DFT results

With r²SCAN+rVV10, we obtain for the ligand transfer F* + Zn(C2H5)2 → C2H5* + ZnF(C2H5), which hands C2H5 to a top Al atom (originally bonded to 4 F and 2 O) on amorphous AlOF (a-AlOF) (1.39 nm² supercell) (remark: one site of one small amorphous model; the starting site has a lower form) an interatomic C-Al distance in the activated complex (bond made by the reaction) of 2.13 Å, an interatomic Zn-F distance in the activated complex (bond made by the reaction) of 2.14 Å, a zinc-carbon distance in the transition-state geometry, for the bond that breaks of 2.19 Å, a r‡(F-Al), shorter of two cleaved bonds of 1.71 Å, a F-Al interatomic distance at the saddle point, longer of two bonds the reaction breaks of 2.43 Å and a lower-bound estimate of the imaginary harmonic frequency at the transition state of 38 cm-1.

Calculations on an added N atom (bonded to 2 Si at 1.63 to 1.64 Å with an angle of 168°; 1.1 Å into the Si from the interface) at a regular Si-Si bond with added N (charge 0; spin moment 1 μB; 1.2 Å into the Si from the interface) in a stack of nitrided SiO2 on Si(001) with HSE06 hybrid DFT (remark: one small model of the interface) yield an IAO atomic charge of nitrogen in the electronic ground state of -1.01 e.

Calculations on an F atom (bonded to C, and to Ta of the surface) of intact adsorbed CHF3 on bare cubic TaN(100), distorted (coverage 0.65 per nm²) with RPBE ΔSCF on r²SCAN+rVV10 geometries (remark: its lab check passed, but had no case like this; the thin slab distorts; the surface is metastable, as it has a lower form; the slab is probably too thin, so it may be 0.4 eV off) yield a F 1s core-level binding energy (CLBE, Fermi-level reference, aligned to one measured peak) of 688.98 eV.

With r²SCAN with a full core hole, we obtain for an O atom (neighbours Ga at 1.84 Å (which has 4 O), Zn at 1.95 Å (4 O), In at 2.12 Å (5 O)) in a-InGaZnO₄ (cooling rate 3 K/ps) (quenched sample no. 7, free of defects, convolved with a 1 eV broadening function, energies calibrated on the observed peak of ZnO) (remark: such values missed their lab check; a learned potential made the glass) a photon energy at which the O K-edge absorption cross section first reaches 0.25 Mb of 531.81 eV, an O K-edge XAS intensity-weighted average energy (IWAE, 528–548 eV) of 538.61 eV, an E_peak (O K-edge XAS, peak 1 of 3) of 535.8 eV, an O K-edge absorption peak energy (2nd of 3 peaks) of 538.0 eV and a photon energy at the 3rd of 3 O K-edge absorption maxima of 542.9 eV.